Calculated properties

- Ni₂Al [C2/m]: DFT-r2SCAN mean atoms-in-molecules (AIM) basin volume for Ni 14.2 Å³, mean atoms-in-molecules (AIM) basin volume for Al 5.4 Å³
- LaCoGe₂ [Cmmm]: DFT-r2SCAN shortest Co–Ge distance 2.35 angstrom, shortest La–Ge distance 3.21 angstrom
- Zr₄PdAl [I422]: DFT-r2SCAN zirconium electric field gradient (Vzz) -7.52 ×10²¹ V/m², asymmetry parameter of the electric field gradient at Zr 0.17, abs(CQ) for Zr 32.0 MHz, highest ν_NQR(Zr) 9.54 MHz, palladium electric field gradient (Vzz) -1.91 ×10²¹ V/m², asymmetry parameter of the electric field gradient at Pd 0.00
- Mn2C [Pnnm]: DFT-r2SCAN manganese electric field gradient (Vzz) -4.02 ×10²¹ V/m², asymmetry parameter of the electric field gradient at Mn 0.65, abs(CQ) for Mn 32.1 MHz, highest ν_NQR(Mn) 8.99 MHz, carbon electric field gradient (Vzz) 0.49 ×10²¹ V/m², asymmetry parameter of the electric field gradient at C 0.27
- Sr₂GaBr [P2₁/m]: r2SCAN+rVV10 R at λ = 450 nm 39 %, R at λ = 550 nm 41 %, R at λ = 633 nm 43 %, R at λ = 650 nm 43 %
- Tl₂TcF₆ [P3̄m1]: DFT-r2SCAN magnetization M 0.00 Bohr magnetons per atom
- Ba₃La₇Cr₇Ti₃O₃₀ [P1]: r2SCAN+U stiffness matrix element C45 -0.8 GPa, stiffness matrix element C46 -2.1 GPa, stiffness matrix element C56 -0.8 GPa
- MgHSe [C2/m]: r2SCAN+rVV10 energy above hull (E_hull) 93 meV/atom, energy of cohesion 3.17 eV/atom, crystallographic density Dx 2.64 g/cm^3